Relaxed structures from a DFT study of the reaction O-H* + TaCl5 → O-TaCl4* + HCl (first ligand exchange) on hydroxylated monoclinic ZrO2(001), with 7.5 bridging OH per nm²

They can include metastable forms, forms that only their symmetry keeps from distorting, and reference structures, such as a clean host or a free molecule. Many lattices were held, and may come from another functional. Learned potentials proposed many of the starting structures, and made any amorphous part.

A slab (5 Cl, 16 H, 72 O, 1 Ta and 32 Zr atoms), relaxed in r2SCAN+rVV10 with the first 36 atoms held:
126
Lattice="10.2553 0 0 0 10.4642 0 0 0 27.5" pbc="T T F"
H 3.344 1.965 6.001
H 8.471 1.965 6.001
H 3.344 7.197 6
H 8.47 7.197 6.002
O 3.894 1.322 6.456
O 9.021 1.323 6.457
O 3.893 6.554 6.456
O 9.021 6.554 6.457
H 0.603 0.282 6.557
H 5.73 0.278 6.562
H 0.602 5.511 6.561
H 5.73 5.51 6.561
O 4.349 3.903 6.783
O 9.478 3.904 6.783
O 4.349 9.136 6.783
O 9.477 9.136 6.783
O 1.222 0.825 7.076
O 6.349 0.824 7.077
O 1.222 6.057 7.077
O 6.349 6.056 7.077
Zr 3.026 5.014 7.702
Zr 8.153 5.014 7.702
Zr 3.026 10.246 7.702
Zr 8.154 10.246 7.702
Zr 5.121 2.435 7.93
Zr 10.249 2.435 7.93
Zr 5.122 7.667 7.93
Zr 10.249 7.667 7.93
O 1.74 3.493 8.247
O 6.868 3.492 8.246
O 1.74 8.725 8.247
O 6.868 8.724 8.246
O 3.649 1.244 9.036
O 8.777 1.244 9.037
O 3.649 6.476 9.036
O 8.777 6.476 9.037
O 4.068 3.926 9.347
O 9.202 3.927 9.336
O 4.071 9.156 9.335
O 9.198 9.156 9.337
O 0.86 1.645 9.846
O 5.99 1.642 9.84
O 0.86 6.876 9.845
O 5.986 6.876 9.848
Zr 2.496 2.804 10.246
Zr 7.628 2.803 10.236
Zr 2.501 8.033 10.239
Zr 7.63 8.029 10.24
Zr 4.763 0.225 10.671
Zr 9.889 0.221 10.673
Zr 4.76 5.459 10.681
Zr 9.898 5.454 10.679
O 1.329 4.295 10.999
O 6.448 4.296 10.983
O 1.318 9.518 10.991
O 6.443 9.512 10.992
O 3.191 1.341 11.629
O 8.319 1.341 11.624
O 3.189 6.575 11.632
O 8.323 6.569 11.634
O 8.797 3.881 11.913
O 3.663 9.115 11.918
O 8.787 9.11 11.921
O 3.664 3.888 11.954
O 0.402 0.923 12.561
O 5.53 0.923 12.554
O 0.409 6.153 12.578
O 5.528 6.161 12.578
Zr 2.11 5.002 12.901
Zr 7.22 4.989 12.874
Zr 2.098 10.233 12.873
Zr 7.223 10.224 12.873
Zr 4.352 2.412 13.319
Zr 9.484 2.429 13.294
Zr 9.463 7.645 13.317
Zr 4.352 7.672 13.312
O 6.032 3.516 13.643
O 0.92 3.528 13.665
O 0.87 8.791 13.684
O 6.004 8.802 13.701
O 2.764 1.306 14.223
O 7.919 1.288 14.212
O 2.792 6.54 14.231
O 7.872 6.523 14.231
O 8.359 3.976 14.49
O 3.208 9.234 14.498
O 8.341 9.209 14.51
O 3.234 3.997 14.606
O 5.102 1.725 15.288
O 10.217 1.776 15.311
O 10.179 7.006 15.313
O 5.05 7.05 15.353
Zr 1.7 2.782 15.611
Zr 6.87 2.756 15.576
Zr 1.692 8.035 15.593
Zr 6.85 8.036 15.64
Zr 3.813 0.224 15.868
Zr 8.95 0.218 15.857
Zr 3.829 5.522 15.911
Zr 8.904 5.459 15.863
O 5.677 4.412 16.247
O 0.509 4.448 16.373
O 0.519 9.678 16.434
O 5.639 9.67 16.46
H 1.131 5.153 16.677
O 2.316 6.506 16.745
O 2.457 1.327 16.767
O 7.631 1.321 16.784
O 7.614 6.594 16.805
H 6.195 4.857 16.941
H 1.142 10.247 16.927
H 6.258 10.242 16.954
O 8.06 3.897 17.078
O 2.96 9.096 17.063
O 8.097 9.149 17.094
O 2.957 3.93 17.255
H 8.578 3.26 17.58
H 3.476 8.491 17.604
H 8.62 8.491 17.561
Cl 4.629 5.818 18.677
Cl 4.976 2.2 18.934
Ta 3.354 3.774 19.04
Cl 1.259 5.943 19.314
Cl 1.463 2.552 19.53
H 0.825 5.491 20.438
Cl 3.566 4.365 21.315

A slab (5 Cl, 16 H, 72 O, 1 Ta and 32 Zr atoms), relaxed in r2SCAN+rVV10 with the first 36 atoms held:
126
Lattice="10.2553 0 0 0 10.4642 0 0 0 27.5" pbc="T T F"
H 3.344 1.965 6.001
H 8.471 1.965 6.001
H 3.344 7.197 6
H 8.47 7.197 6.002
O 3.894 1.322 6.456
O 9.021 1.323 6.457
O 3.893 6.554 6.456
O 9.021 6.554 6.457
H 0.603 0.282 6.557
H 5.73 0.278 6.562
H 0.602 5.511 6.561
H 5.73 5.51 6.561
O 4.349 3.903 6.783
O 9.478 3.904 6.783
O 4.349 9.136 6.783
O 9.477 9.136 6.783
O 1.222 0.825 7.076
O 6.349 0.824 7.077
O 1.222 6.057 7.077
O 6.349 6.056 7.077
Zr 3.026 5.014 7.702
Zr 8.153 5.014 7.702
Zr 3.026 10.246 7.702
Zr 8.154 10.246 7.702
Zr 5.121 2.435 7.93
Zr 10.249 2.435 7.93
Zr 5.122 7.667 7.93
Zr 10.249 7.667 7.93
O 1.74 3.493 8.247
O 6.868 3.492 8.246
O 1.74 8.725 8.247
O 6.868 8.724 8.246
O 3.649 1.244 9.036
O 8.777 1.244 9.037
O 3.649 6.476 9.036
O 8.777 6.476 9.037
O 4.066 3.927 9.347
O 9.202 3.925 9.34
O 4.069 9.152 9.333
O 9.199 9.156 9.336
O 0.866 1.635 9.83
O 5.993 1.641 9.838
O 0.868 6.862 9.838
O 5.985 6.877 9.85
Zr 2.493 2.805 10.243
Zr 7.628 2.804 10.241
Zr 2.499 8.032 10.242
Zr 7.632 8.027 10.237
Zr 4.769 0.218 10.662
Zr 9.887 0.228 10.671
Zr 4.76 5.459 10.683
Zr 9.898 5.453 10.684
O 1.308 4.267 11.032
O 6.45 4.301 10.978
O 1.31 9.512 10.996
O 6.446 9.506 10.989
O 3.197 1.338 11.616
O 8.321 1.338 11.626
O 3.184 6.574 11.646
O 8.324 6.569 11.638
O 3.654 3.891 11.945
O 8.798 3.884 11.927
O 3.66 9.111 11.914
O 8.789 9.11 11.922
O 5.532 0.911 12.537
O 0.43 0.97 12.532
O 0.426 6.184 12.56
O 5.522 6.153 12.584
Zr 2.112 5.014 12.913
Zr 7.216 4.978 12.884
Zr 7.222 10.219 12.872
Zr 2.107 10.254 12.856
Zr 4.365 2.412 13.294
Zr 9.489 2.429 13.317
Zr 9.445 7.633 13.312
Zr 4.347 7.662 13.325
O 6.052 3.49 13.614
O 0.843 8.827 13.695
O 5.99 8.799 13.703
O 0.881 3.615 13.762
O 2.773 1.333 14.201
O 7.923 1.279 14.207
O 7.869 6.512 14.232
O 2.773 6.55 14.279
O 8.349 3.96 14.513
O 8.331 9.192 14.507
O 3.198 9.261 14.476
O 3.264 4.01 14.582
O 5.104 1.707 15.238
O 10.252 1.723 15.267
O 5.037 7.034 15.349
O 10.197 6.958 15.291
Zr 1.652 8.087 15.536
Zr 6.864 2.732 15.584
Zr 1.739 2.763 15.606
Zr 6.84 8.037 15.646
Zr 3.847 0.215 15.863
Zr 8.962 0.206 15.852
Zr 8.879 5.445 15.884
Zr 3.855 5.479 15.94
O 5.688 4.436 16.135
O 5.68 9.689 16.446
O 0.412 4.339 16.536
O 0.524 9.675 16.454
O 2.394 1.219 16.715
O 7.684 1.336 16.782
O 2.177 6.482 16.808
O 7.626 6.603 16.802
H 1.175 10.331 16.802
H 6.133 4.783 16.931
H 1.49 5.79 16.888
O 3.044 8.952 16.924
H 6.275 10.225 17.003
O 7.967 3.916 17.104
O 8.108 9.14 17.084
O 2.921 3.85 17.17
H 0.504 4.279 17.508
H 8.588 8.509 17.628
H 8.375 3.276 17.696
H 3.137 8.639 17.829
Cl 5.057 2.183 18.502
Cl 4.583 5.792 18.501
Ta 3.24 3.651 19.035
Cl 1.346 5.033 19.5
Cl 1.934 1.86 19.63
Cl 4.156 4.049 21.128

A slab (5 Cl, 16 H, 72 O, 1 Ta and 32 Zr atoms), relaxed in r2SCAN+rVV10 with the first 36 atoms held:
126
Lattice="10.2553 0 0 0 10.4642 0 0 0 27.5" pbc="T T F"
H 3.344 1.965 6.001
H 8.471 1.965 6.001
H 3.344 7.197 6
H 8.47 7.197 6.002
O 3.894 1.322 6.456
O 9.021 1.323 6.457
O 3.893 6.554 6.456
O 9.021 6.554 6.457
H 0.603 0.282 6.557
H 5.73 0.278 6.562
H 0.602 5.511 6.561
H 5.73 5.51 6.561
O 4.349 3.903 6.783
O 9.478 3.904 6.783
O 4.349 9.136 6.783
O 9.477 9.136 6.783
O 1.222 0.825 7.076
O 6.349 0.824 7.077
O 1.222 6.057 7.077
O 6.349 6.056 7.077
Zr 3.026 5.014 7.702
Zr 8.153 5.014 7.702
Zr 3.026 10.246 7.702
Zr 8.154 10.246 7.702
Zr 5.121 2.435 7.93
Zr 10.249 2.435 7.93
Zr 5.122 7.667 7.93
Zr 10.249 7.667 7.93
O 1.74 3.493 8.247
O 6.868 3.492 8.246
O 1.74 8.725 8.247
O 6.868 8.724 8.246
O 3.649 1.244 9.036
O 8.777 1.244 9.037
O 3.649 6.476 9.036
O 8.777 6.476 9.037
O 4.066 3.928 9.348
O 9.203 3.926 9.338
O 4.069 9.153 9.334
O 9.199 9.155 9.335
O 0.866 1.637 9.831
O 5.992 1.644 9.839
O 0.867 6.865 9.84
O 5.982 6.879 9.853
Zr 2.493 2.807 10.243
Zr 7.628 2.806 10.239
Zr 2.501 8.031 10.242
Zr 7.631 8.027 10.237
Zr 4.768 0.219 10.663
Zr 9.888 0.226 10.668
Zr 4.759 5.46 10.688
Zr 9.898 5.455 10.683
O 1.315 4.28 11.021
O 6.45 4.305 10.975
O 1.313 9.51 10.993
O 6.448 9.51 10.986
O 3.197 1.34 11.616
O 8.32 1.339 11.623
O 8.323 6.571 11.637
O 3.182 6.576 11.657
O 3.656 3.892 11.947
O 8.796 3.884 11.916
O 3.663 9.111 11.917
O 8.789 9.111 11.921
O 5.53 0.91 12.542
O 0.429 0.961 12.526
O 0.422 6.181 12.568
O 5.519 6.151 12.591
Zr 2.109 5.011 12.914
Zr 7.221 4.983 12.879
Zr 7.219 10.218 12.87
Zr 2.111 10.255 12.854
Zr 4.365 2.413 13.3
Zr 9.487 2.423 13.3
Zr 9.45 7.641 13.315
Zr 4.343 7.661 13.335
O 6.055 3.492 13.612
O 0.892 3.586 13.716
O 0.846 8.836 13.701
O 5.99 8.795 13.698
O 2.777 1.32 14.202
O 7.917 1.281 14.203
O 7.877 6.515 14.23
O 2.758 6.543 14.309
O 8.363 3.968 14.502
O 8.328 9.198 14.506
O 3.197 9.251 14.484
O 3.26 3.997 14.58
O 5.11 1.717 15.256
O 10.243 1.722 15.251
O 10.199 6.997 15.299
O 5.037 7.038 15.352
Zr 1.655 8.112 15.548
Zr 6.875 2.741 15.576
Zr 1.711 2.781 15.606
Zr 6.846 8.028 15.64
Zr 3.824 0.239 15.865
Zr 8.952 0.214 15.851
Zr 8.907 5.448 15.875
Zr 3.859 5.462 15.93
O 5.693 4.437 16.14
O 0.416 4.309 16.461
O 0.519 9.685 16.458
O 5.633 9.651 16.462
O 2.402 1.274 16.726
O 7.675 1.342 16.78
O 2.282 6.538 16.809
O 7.642 6.605 16.797
H 6.155 4.805 16.917
H 1.152 10.301 16.891
O 2.968 9.079 17.029
H 6.23 10.166 17.034
O 7.975 3.924 17.09
O 8.086 9.152 17.085
O 2.926 3.897 17.192
H 0.812 4.633 17.29
H 3.563 8.497 17.515
H 8.459 3.304 17.646
H 8.557 8.516 17.63
H 2.109 6.449 17.768
Cl 4.643 5.832 18.502
Cl 5.014 2.229 18.616
Ta 3.242 3.722 19.05
Cl 1.421 5.324 19.429
Cl 1.761 2.084 19.623
Cl 4.063 4.152 21.179

A slab (5 Cl, 16 H, 72 O, 1 Ta and 32 Zr atoms), relaxed in r2SCAN+rVV10 with the first 36 atoms held:
126
Lattice="10.2553 0 0 0 10.4642 0 0 0 27.5" pbc="T T F"
H 3.344 1.965 6.001
H 8.471 1.965 6.001
H 3.344 7.197 6
H 8.47 7.197 6.002
O 3.894 1.322 6.456
O 9.021 1.323 6.457
O 3.893 6.554 6.456
O 9.021 6.554 6.457
H 0.603 0.282 6.557
H 5.73 0.278 6.562
H 0.602 5.511 6.561
H 5.73 5.51 6.561
O 4.349 3.903 6.783
O 9.478 3.904 6.783
O 4.349 9.136 6.783
O 9.477 9.136 6.783
O 1.222 0.825 7.076
O 6.349 0.824 7.077
O 1.222 6.057 7.077
O 6.349 6.056 7.077
Zr 3.026 5.014 7.702
Zr 8.153 5.014 7.702
Zr 3.026 10.246 7.702
Zr 8.154 10.246 7.702
Zr 5.121 2.435 7.93
Zr 10.249 2.435 7.93
Zr 5.122 7.667 7.93
Zr 10.249 7.667 7.93
O 1.74 3.493 8.247
O 6.868 3.492 8.246
O 1.74 8.725 8.247
O 6.868 8.724 8.246
O 3.649 1.244 9.036
O 8.777 1.244 9.037
O 3.649 6.476 9.036
O 8.777 6.476 9.037
O 9.2 3.924 9.34
O 4.068 9.155 9.338
O 9.198 9.154 9.338
O 4.064 3.924 9.353
O 0.87 1.63 9.828
O 5.995 1.639 9.832
O 0.87 6.859 9.831
O 5.989 6.872 9.845
Zr 2.493 2.801 10.249
Zr 7.626 2.804 10.239
Zr 2.497 8.032 10.238
Zr 7.63 8.029 10.241
Zr 4.764 0.228 10.669
Zr 9.891 0.225 10.669
Zr 4.759 5.461 10.683
Zr 9.898 5.456 10.68
O 1.308 4.266 11.028
O 6.442 4.289 10.991
O 1.305 9.503 11.006
O 6.441 9.507 10.993
O 3.195 1.344 11.628
O 8.325 1.342 11.623
O 3.194 6.581 11.627
O 8.326 6.569 11.636
O 8.791 3.887 11.927
O 3.657 9.129 11.923
O 8.79 9.112 11.927
O 3.653 3.895 11.97
O 5.545 0.941 12.534
O 0.429 0.968 12.528
O 0.433 6.188 12.546
O 5.537 6.174 12.569
Zr 2.104 5.006 12.912
Zr 7.216 4.986 12.883
Zr 2.086 10.23 12.883
Zr 7.228 10.229 12.871
Zr 4.352 2.402 13.32
Zr 9.481 2.424 13.304
Zr 9.466 7.635 13.32
Zr 4.36 7.685 13.298
O 6.012 3.536 13.657
O 0.85 8.813 13.715
O 6.003 8.826 13.704
O 0.857 3.621 13.751
O 2.759 1.306 14.222
O 7.918 1.286 14.21
O 2.81 6.543 14.217
O 7.876 6.518 14.233
O 8.342 3.962 14.52
O 3.205 9.228 14.513
O 8.346 9.199 14.521
O 3.221 3.985 14.636
O 0.011 1.685 15.239
O 5.115 1.688 15.256
O 10.22 6.923 15.286
O 5.076 7.056 15.316
Zr 1.691 2.774 15.619
Zr 6.854 2.755 15.586
Zr 1.7 8.01 15.606
Zr 6.858 8.056 15.64
Zr 3.804 0.228 15.881
Zr 8.963 0.212 15.861
Zr 3.879 5.544 15.876
Zr 8.887 5.454 15.886
O 5.639 4.401 16.237
O 0.489 9.606 16.475
O 5.62 9.657 16.47
O 0.335 4.238 16.552
O 2.486 1.386 16.772
O 7.698 1.368 16.785
O 2.4 6.522 16.75
O 7.645 6.63 16.804
H 6.098 4.715 17.038
O 7.939 3.944 17.131
O 2.929 9.126 17.086
O 8.061 9.181 17.116
H 1.095 10.065 17.082
H 6.217 10.162 17.051
O 2.777 4.055 17.364
H 2.216 4.878 17.387
H 0.388 4.23 17.52
H 8.387 3.261 17.641
H 8.562 8.525 17.61
H 3.414 8.524 17.659
Cl 5.015 2.399 18.639
Cl 4.68 5.812 18.717
Ta 3.323 3.841 19.358
Cl 1.464 5.27 19.691
Cl 1.953 2.05 19.794
Cl 4.127 4.12 21.473

A slab (5 Cl, 16 H, 72 O, 1 Ta and 32 Zr atoms), relaxed in r2SCAN+rVV10 with the first 36 atoms held:
126
Lattice="10.2553 0 0 0 10.4642 0 0 0 27.5" pbc="T T F"
H 3.344 1.965 6.001
H 8.471 1.965 6.001
H 3.344 7.197 6
H 8.47 7.197 6.002
O 3.894 1.322 6.456
O 9.021 1.323 6.457
O 3.893 6.554 6.456
O 9.021 6.554 6.457
H 0.603 0.282 6.557
H 5.73 0.278 6.562
H 0.602 5.511 6.561
H 5.73 5.51 6.561
O 4.349 3.903 6.783
O 9.478 3.904 6.783
O 4.349 9.136 6.783
O 9.477 9.136 6.783
O 1.222 0.825 7.076
O 6.349 0.824 7.077
O 1.222 6.057 7.077
O 6.349 6.056 7.077
Zr 3.026 5.014 7.702
Zr 8.153 5.014 7.702
Zr 3.026 10.246 7.702
Zr 8.154 10.246 7.702
Zr 5.121 2.435 7.93
Zr 10.249 2.435 7.93
Zr 5.122 7.667 7.93
Zr 10.249 7.667 7.93
O 1.74 3.493 8.247
O 6.868 3.492 8.246
O 1.74 8.725 8.247
O 6.868 8.724 8.246
O 3.649 1.244 9.036
O 8.777 1.244 9.037
O 3.649 6.476 9.036
O 8.777 6.476 9.037
O 4.066 3.928 9.347
O 9.203 3.926 9.338
O 4.07 9.153 9.334
O 9.199 9.155 9.335
O 0.865 1.638 9.832
O 5.991 1.644 9.84
O 0.867 6.866 9.841
O 5.982 6.879 9.854
Zr 2.493 2.806 10.243
Zr 7.629 2.805 10.239
Zr 2.501 8.031 10.242
Zr 7.631 8.027 10.237
Zr 4.768 0.219 10.663
Zr 9.888 0.225 10.668
Zr 4.759 5.458 10.688
Zr 9.899 5.454 10.683
O 1.316 4.281 11.021
O 6.451 4.304 10.976
O 1.312 9.509 10.993
O 6.448 9.51 10.985
O 3.195 1.339 11.616
O 8.32 1.338 11.624
O 8.322 6.569 11.636
O 3.181 6.575 11.658
O 3.656 3.89 11.946
O 8.797 3.882 11.917
O 3.662 9.109 11.917
O 8.789 9.11 11.921
O 5.528 0.908 12.542
O 0.427 0.957 12.527
O 5.518 6.148 12.592
O 0.42 6.178 12.569
Zr 2.108 5.008 12.914
Zr 7.221 4.98 12.88
Zr 7.217 10.217 12.871
Zr 2.109 10.252 12.854
Zr 4.363 2.412 13.3
Zr 9.487 2.421 13.301
Zr 9.448 7.639 13.314
Zr 4.341 7.658 13.334
O 6.055 3.488 13.612
O 0.894 3.58 13.714
O 0.843 8.835 13.702
O 5.99 8.792 13.697
O 2.777 1.315 14.202
O 7.917 1.279 14.205
O 7.876 6.512 14.23
O 2.756 6.539 14.309
O 8.363 3.965 14.503
O 3.195 9.246 14.483
O 8.326 9.195 14.507
O 3.259 3.993 14.579
O 5.11 1.712 15.257
O 10.244 1.718 15.253
O 10.196 6.994 15.3
O 5.035 7.039 15.35
Zr 1.653 8.109 15.547
Zr 6.874 2.738 15.577
Zr 1.712 2.775 15.607
Zr 6.844 8.026 15.64
Zr 3.824 0.233 15.862
Zr 8.952 0.211 15.85
Zr 8.906 5.445 15.876
Zr 3.858 5.461 15.928
O 5.695 4.439 16.133
O 0.419 4.306 16.459
O 5.631 9.648 16.463
O 0.519 9.681 16.458
O 2.409 1.27 16.729
O 7.674 1.336 16.779
O 2.278 6.534 16.81
O 7.641 6.603 16.796
H 6.155 4.803 16.912
H 1.151 10.292 16.897
O 2.966 9.072 17.029
H 6.228 10.167 17.032
O 7.976 3.92 17.089
O 8.085 9.149 17.086
O 2.93 3.896 17.194
H 0.827 4.642 17.277
H 3.563 8.485 17.505
H 8.562 8.51 17.623
H 8.45 3.303 17.656
H 2.116 6.458 17.771
Cl 4.646 5.848 18.488
Cl 5.051 2.265 18.614
Ta 3.255 3.728 19.051
Cl 1.424 5.312 19.432
Cl 1.807 2.07 19.64
Cl 4.084 4.18 21.172

A slab (5 Cl, 16 H, 72 O, 1 Ta and 32 Zr atoms), relaxed in r2SCAN+rVV10 with the first 36 atoms held:
126
Lattice="10.2553 0 0 0 10.4642 0 0 0 27.5" pbc="T T F"
H 3.344 1.965 6.001
H 8.471 1.965 6.001
H 3.344 7.197 6
H 8.47 7.197 6.002
O 3.894 1.322 6.456
O 9.021 1.323 6.457
O 3.893 6.554 6.456
O 9.021 6.554 6.457
H 0.603 0.282 6.557
H 5.73 0.278 6.562
H 0.602 5.511 6.561
H 5.73 5.51 6.561
O 4.349 3.903 6.783
O 9.478 3.904 6.783
O 4.349 9.136 6.783
O 9.477 9.136 6.783
O 1.222 0.825 7.076
O 6.349 0.824 7.077
O 1.222 6.057 7.077
O 6.349 6.056 7.077
Zr 3.026 5.014 7.702
Zr 8.153 5.014 7.702
Zr 3.026 10.246 7.702
Zr 8.154 10.246 7.702
Zr 5.121 2.435 7.93
Zr 10.249 2.435 7.93
Zr 5.122 7.667 7.93
Zr 10.249 7.667 7.93
O 1.74 3.493 8.247
O 6.868 3.492 8.246
O 1.74 8.725 8.247
O 6.868 8.724 8.246
O 3.649 1.244 9.036
O 8.777 1.244 9.037
O 3.649 6.476 9.036
O 8.777 6.476 9.037
O 9.2 3.922 9.342
O 4.068 9.154 9.335
O 9.199 9.153 9.333
O 4.066 3.923 9.355
O 0.873 1.627 9.824
O 5.996 1.638 9.828
O 0.873 6.858 9.826
O 5.99 6.868 9.842
Zr 2.494 2.801 10.249
Zr 7.624 2.804 10.241
Zr 2.499 8.03 10.237
Zr 7.629 8.03 10.236
Zr 4.763 0.228 10.666
Zr 9.887 0.226 10.666
Zr 4.769 5.457 10.689
Zr 9.903 5.454 10.675
O 1.32 4.274 11.02
O 6.444 4.282 11.002
O 1.294 9.487 11.011
O 6.437 9.509 10.989
O 3.195 1.342 11.629
O 8.324 1.343 11.624
O 8.33 6.567 11.628
O 3.19 6.578 11.654
O 8.799 3.888 11.934
O 3.653 9.126 11.911
O 8.782 9.115 11.915
O 3.661 3.894 11.975
O 0.431 0.967 12.512
O 5.553 0.955 12.525
O 0.443 6.192 12.535
O 5.544 6.174 12.56
Zr 2.105 5.001 12.915
Zr 7.235 4.992 12.899
Zr 2.091 10.238 12.865
Zr 7.222 10.226 12.868
Zr 4.374 2.409 13.327
Zr 9.487 2.419 13.306
Zr 9.452 7.628 13.299
Zr 4.34 7.663 13.303
O 0.903 3.57 13.705
O 6.019 3.557 13.688
O 0.824 8.846 13.746
O 5.965 8.833 13.69
O 2.781 1.289 14.222
O 7.924 1.292 14.209
O 7.89 6.534 14.219
O 2.753 6.534 14.303
O 8.36 3.982 14.54
O 3.18 9.214 14.484
O 8.322 9.203 14.496
O 3.252 3.976 14.639
O 0.042 1.63 15.216
O 10.22 6.926 15.218
O 5.062 6.992 15.242
O 5.14 1.67 15.257
Zr 1.714 2.749 15.591
Zr 6.887 2.751 15.592
Zr 1.646 8.037 15.559
Zr 6.83 8.038 15.619
Zr 3.82 0.208 15.859
Zr 8.956 0.191 15.852
Zr 3.896 5.504 15.916
Zr 8.905 5.49 15.955
O 0.356 4.162 16.379
O 5.567 4.292 16.358
O 0.51 9.621 16.464
O 5.612 9.648 16.473
O 7.458 6.55 16.732
O 7.669 1.32 16.781
O 2.603 1.428 16.811
O 2.225 6.394 16.884
O 2.944 9.027 17.011
H 6.233 10.166 17.017
O 7.954 3.918 17.121
H 6.093 4.716 17.063
O 8.092 9.111 17.067
H 1.079 10.005 17.15
H 0.277 3.969 17.341
O 2.873 4.085 17.362
H 3.486 8.484 17.604
H 8.593 8.493 17.617
H 3.361 3.401 17.844
H 8.353 3.358 17.794
Cl 4.602 6.481 18.274
Cl 10.001 6.556 18.275
Ta 2.096 5.604 18.672
Cl 0.573 3.836 19.334
Cl 2.102 7.376 20.134
Cl 3.43 4.404 20.229

A slab (5 Cl, 16 H, 72 O, 1 Ta and 32 Zr atoms), relaxed in r2SCAN+rVV10 with the first 36 atoms held:
126
Lattice="10.2553 0 0 0 10.4642 0 0 0 27.5" pbc="T T F"
H 3.344 1.965 6.001
H 8.471 1.965 6.001
H 3.344 7.197 6
H 8.47 7.197 6.002
O 3.894 1.322 6.456
O 9.021 1.323 6.457
O 3.893 6.554 6.456
O 9.021 6.554 6.457
H 0.603 0.282 6.557
H 5.73 0.278 6.562
H 0.602 5.511 6.561
H 5.73 5.51 6.561
O 4.349 3.903 6.783
O 9.478 3.904 6.783
O 4.349 9.136 6.783
O 9.477 9.136 6.783
O 1.222 0.825 7.076
O 6.349 0.824 7.077
O 1.222 6.057 7.077
O 6.349 6.056 7.077
Zr 3.026 5.014 7.702
Zr 8.153 5.014 7.702
Zr 3.026 10.246 7.702
Zr 8.154 10.246 7.702
Zr 5.121 2.435 7.93
Zr 10.249 2.435 7.93
Zr 5.122 7.667 7.93
Zr 10.249 7.667 7.93
O 1.74 3.493 8.247
O 6.868 3.492 8.246
O 1.74 8.725 8.247
O 6.868 8.724 8.246
O 3.649 1.244 9.036
O 8.777 1.244 9.037
O 3.649 6.476 9.036
O 8.777 6.476 9.037
O 4.071 3.925 9.348
O 9.202 3.926 9.337
O 4.071 9.156 9.331
O 9.198 9.155 9.332
O 5.994 1.64 9.831
O 0.859 6.884 9.846
O 5.987 6.87 9.845
O 0.859 1.65 9.854
Zr 2.497 2.808 10.249
Zr 7.627 2.803 10.235
Zr 2.504 8.032 10.237
Zr 7.628 8.028 10.235
Zr 4.764 0.227 10.666
Zr 9.886 0.217 10.671
Zr 4.765 5.455 10.689
Zr 9.905 5.453 10.674
O 1.353 4.323 10.978
O 6.449 4.287 10.995
O 1.313 9.508 10.992
O 6.441 9.513 10.985
O 3.188 1.34 11.634
O 8.321 1.345 11.623
O 8.329 6.567 11.63
O 3.184 6.576 11.66
O 8.806 3.884 11.915
O 3.661 9.118 11.905
O 8.781 9.107 11.909
O 3.674 3.89 11.96
O 5.547 0.947 12.53
O 0.384 0.887 12.563
O 0.414 6.139 12.581
O 5.537 6.167 12.568
Zr 2.11 4.988 12.91
Zr 7.236 4.991 12.887
Zr 2.1 10.238 12.859
Zr 7.223 10.226 12.865
Zr 4.371 2.411 13.326
Zr 9.491 2.429 13.288
Zr 9.452 7.633 13.301
Zr 4.338 7.661 13.307
O 1.004 3.419 13.558
O 6.026 3.544 13.677
O 0.861 8.801 13.709
O 5.97 8.826 13.688
O 2.78 1.284 14.234
O 7.928 1.289 14.209
O 7.882 6.535 14.221
O 2.749 6.529 14.318
O 8.368 3.987 14.501
O 3.19 9.22 14.477
O 8.329 9.214 14.486
O 3.273 3.982 14.624
O 5.136 1.678 15.262
O 10.238 1.748 15.294
O 5.057 7.003 15.257
O 10.171 7.017 15.264
Zr 1.723 2.735 15.572
Zr 6.902 2.735 15.58
Zr 1.648 8.042 15.55
Zr 6.834 8.046 15.625
Zr 3.834 0.196 15.862
Zr 8.953 0.2 15.851
Zr 3.924 5.492 15.919
Zr 8.878 5.498 15.931
O 0.535 4.44 16.024
H 1.112 5.205 16.237
O 5.622 4.304 16.353
O 0.555 9.691 16.408
O 5.633 9.66 16.483
O 7.422 6.549 16.741
O 7.611 1.272 16.773
O 2.597 1.391 16.813
O 2.18 6.316 16.875
O 8.084 3.868 17.047
H 6.143 4.77 17.035
O 2.969 8.975 16.989
O 8.142 9.096 17.05
H 1.14 10.158 17.028
H 6.266 10.237 16.956
O 2.879 4.022 17.307
H 3.474 8.444 17.623
H 8.639 8.478 17.601
H 3.335 3.306 17.778
H 8.521 3.418 17.778
Cl 4.548 6.406 18.301
Cl 9.963 6.474 18.283
Ta 2.034 5.456 18.675
Cl 0.536 3.68 19.137
Cl 3.369 4.23 20.196
Cl 2.042 7.18 20.192
